{"formula": "amorphous HfO2 with 6.7 F per nm², with adsorbed TaCl5", "case": "coverage 0.84 per nm², intact", "xc": "rev-vdW-DF2//r2SCAN+rVV10", "remark": "not checked against measurements; one small patch, and a learned potential made the glass; the surface is metastable, as it has a lower form", "adsorption energy, defined as E(adsorbate/surface) − E(surface) − E(free adsorbate) [eV]": -1.57}
{"formula": "cubic In2O3", "case": "defect pair of an interstitial hydrogen atom and substitutional carbon on the oxygen site, charge 0, spin 1/2, about C1 symmetry, nucleus: O with 4 In at 2.18 to 2.25 Å and 1 H at 2.19 Å, 2.83 Å from the atom with the most spin", "xc": "hybrid DFT (HSE06)", "remark": "this charge is never the stable one", "¹⁷O hyperfine coupling (Axx + Ayy + Azz)/3 [MHz]": -14.6, "electron–nuclear dipolar coupling constant T for ¹⁷O (A∥ = A_iso + 2T) [MHz]": -5.87, "oxygen-17 quadrupole coupling constant (QCC) [MHz]": 1.38, "asymmetry of the EFG tensor": 0.25, "spin-up minus spin-down electron count in the atom's Voronoi cell [electrons]": 0.033, "s-orbital spin population in the atom's PAW sphere [electrons]": 0.002}
{"formula": "protonolysis reaction Pt(CH2CHCH2)2(g) + CH3SH(g) → Pt(CH2CHCH2)(CH3S)(g) + CH3CHCH2(g)", "xc": "ωB97M-V//ωB97X-D3(BJ)", "Eckart tunnelling correction κ for the highest-energy TS at 100 °C": 2.4, "Eckart tunnelling correction κ for the highest-energy TS at 200 °C": 1.8, "Eckart tunnelling correction κ for the highest-energy TS at 300 °C": 1.5, "Eckart tunnelling correction κ for the highest-energy TS at 400 °C": 1.4}
{"formula": "hydroxylated (0001) slab of wurtzite ZnO (bridging OH: 5.6 nm⁻²)", "case": "surface Zn atom (bonded to 4 O, and to N of the adsorbate; 1.1 Å below the adsorbate-free surface's top heavy atom) beside the adsorbed product of the step O-H* + Sn(iPr)(NMe2)3 → O-Sn(iPr)(NMe2)2* + HNMe2, coverage 0.92 per nm²", "xc": "PBEsol ΔSCF on r2SCAN+rVV10 geometries", "remark": "its lab check passed, but had no case like this; the slab has an unscreened polarization field; the slab's own field lowers the top's lines by roughly 0.2 eV against the substrate's; the product may have lower forms", "ΔEB(Zn 2p3/2) relative to the substrate line [eV]": -0.17}
{"formula": "isolated Mn adatom at a close-packed step edge of V(110)", "xc": "transition-state theory on r2SCAN+rVV10 with PBEsol's prefactor", "remark": "this method missed its lab check on barriers; the program warned about an electronic state; functionals disagree on its spin", "intralayer hop rate per path on the terrace, 25 °C [s⁻¹]": 1.2e+10, "intralayer hop rate per path on the terrace, 100 °C [s⁻¹]": 3.4e+10}
{"formula": "Al(CH3O)(CH3)2* → Al(CH3)2* + CH3O* on D0₂₃ ZrAl3(110) (Al-terminated)", "xc": "optB88-vdW//rev-vdW-DF2", "remark": "the same calculation in rev-vdW-DF2 missed its lab check", "forward activation barrier from the adsorbed reactant [eV]": 0.56, "ETS relative to the gas-phase reactant [eV]": -1.38}
{"formula": "dissociative electron capture by gaseous AsH2(NiPr2) to form the AsH2⁻ anion and neutral NiPr2", "xc": "B2GP-PLYP-D3(BJ)//ωB97X-D3(BJ)", "remark": "not checked against measurements", "0 K thermochemical limit for the reaction [eV]": 1.06}
{"formula": "an As vacancy near the interface of pseudomorphic Al0.25Ga0.75As on GaAs(001)", "case": "3.5 Å into the GaAs from interface 1, at a site bonded to 4 Ga", "xc": "hybrid DFT (HSE06)", "remark": "one site in one model; one charge is only metastable; this method missed its lab check", "thermodynamic charge transition level ε(+3/+1) referenced to the GaAs valence band maximum [eV]": -0.07, "E_CBM(GaAs) − ε(+3/+1) [eV]": 1.32, "thermodynamic charge transition level ε(+3/+1) referenced to the Al0.25Ga0.75As valence band maximum [eV]": 0.07, "E_CBM(Al0.25Ga0.75As) − ε(+3/+1) [eV]": 1.50, "thermodynamic charge transition level ε(+2/+1) referenced to the GaAs valence band maximum [eV]": -0.23, "E_CBM(GaAs) − ε(+2/+1) [eV]": 1.48}
{"formula": "gaseous ZnEt2(thf)", "case": "name: diethyl(tetrahydrofuran)zinc", "xc": "G0W0@ωB97X-D3(BJ)//ωB97X-D3(BJ)", "remark": "not checked against measurements", "ionization energy of occupied level 2, counted from the highest, degenerate levels grouped [eV]": 9.6, "ionization energy of occupied level 3, counted from the highest, degenerate levels grouped [eV]": 10.8, "ionization energy of occupied level 4, counted from the highest, degenerate levels grouped [eV]": 11.7, "ionization energy of occupied level 5, counted from the highest, degenerate levels grouped [eV]": 12.2, "ionization energy of occupied level 6, counted from the highest, degenerate levels grouped [eV]": 12.4, "ionization energy of occupied level 7, counted from the highest, degenerate levels grouped [eV]": 12.5}
{"formula": "SiO2/4H-SiC (polar faces)", "case": "C atom (bonded to 1 H at 1.09 Å and 3 Si at 1.86 to 1.87 Å; bonded to the added H; 3.9 Å into the 4H-SiC from the interface at the Si face (0001) of 4H-SiC) at a Si vacancy with added 3 H (charge -1; 3.4 Å into the 4H-SiC from the interface at the Si face (0001) of 4H-SiC) in a stack", "xc": "PBEsol ΔSCF on HSE06 geometries", "remark": "atoms' shifts narrowly missed their lab check; one small model of the interface", "C 1s core-level shift relative to the same atom in the defect-free structure [eV]": -0.48, "C 1s initial-state shift referenced to the same atom without the defect [eV]": -0.74, "ΔEB^final(C 1s), screening term only, vs. the same atom without the defect [eV]": 0.26}
{"formula": "SiO2(101) surface (α-cristobalite) bearing 4.9 OH/nm² as single silanols", "case": "reaction O-Ti(C5Me5)(OMe)2* + O3 → O-Ti(OMe)2(C5Me5O3)* (oxidant's insertion; following O-H* + Ti(C5Me5)(OMe)3 → O-Ti(C5Me5)(OMe)2* + MeOH; the grafted Ti is bonded to one O of the surface), 1.63 nm² cell", "xc": "RPBE//r2SCAN+rVV10", "remark": "not checked against measurements", "binding energy before reaction (negative if bound) [eV]": 0.01, "overall reaction energy, from the separated reactants to the product [eV]": 0.07}
{"formula": "pre-reactive complex for the protonolysis reaction Al(CH3)(OH)2 + H2O → Al(OH)3 + CH4 in the gas phase", "case": "singlet", "xc": "ωB97X-D3(BJ)", "length of the Al–C bond that is cleaved in the reaction [Å]": 1.95, "Mayer bond index of the Al-C bond that the reaction cleaves": 1.07, "length of the H–O bond that is cleaved in the reaction [Å]": 0.97, "Mayer bond index of the H-O bond that the reaction cleaves": 0.94, "Al-O bond distance (bond that forms during the reaction) [Å]": 1.99, "Mayer bond order (MBO) of the Al–O bond created during the reaction": 0.51}
{"formula": "F-adsorbed Rh(100) (θ = 10.5 F/nm², initially adsorbate-free surface)", "case": "reaction F(g) → F(surface), 1.15 nm² cell", "xc": "RPBE//r2SCAN+rVV10", "remark": "r2SCAN+rVV10 missed its lab check", "ΔEr averaged over coverage from 0 to this value [eV]": -3.24}
{"formula": "gaseous InCl2(StBu)", "case": "name: (tert-butanethiolato)dichloroindium", "xc": "binary-encounter-Bethe (BEB) theory on G0W0 levels//ωB97X-D3(BJ)", "remark": "not checked against measurements", "electron-impact ionization rate constant (Maxwellian EEDF, Te = 2 eV) [m³/s]": 5.9e-16, "electron-impact ionization rate constant (Maxwellian EEDF, Te = 3 eV) [m³/s]": 5.2e-15, "electron-impact ionization rate constant (Maxwellian EEDF, Te = 5 eV) [m³/s]": 3.5e-14, "electron-impact ionization rate constant (Maxwellian EEDF, Te = 10 eV) [m³/s]": 1.8e-13}
{"formula": "isolated W adatom on the clean, Ti-terminated TiN(111) surface", "xc": "RPBE", "remark": "the same calculation in r2SCAN+rVV10 missed its lab check on barriers; the program warned about an electronic state; the slab's magnetism may be an artefact", "lowest hopping diffusion barrier [eV]": 0.223}
{"formula": "β-Si3N4(0001) (NH2: 6.0/nm², NH: 6.0/nm²)", "case": "reaction N-H* + N-ZnEt* → (N)2Zn* + C2H6 (later ligand exchange; following N-H* + ZnEt2 → N-ZnEt* + C2H6; the grafted Zn is bonded to one N and one NH2 of the surface), 1.50 nm² cell", "xc": "HSE06-D3(BJ)//r2SCAN+rVV10", "calculated thin-slab Eg including surface states prior to reaction [eV]": 4.22, "top of the slab's occupied states referenced to vacuum before the step [eV]": -5.04, "position of the initial slab's lowest empty electronic state relative to E_vac [eV]": -0.83, "calculated band gap Eg of the thin slab with surface states at the transition-state geometry [eV]": 3.90}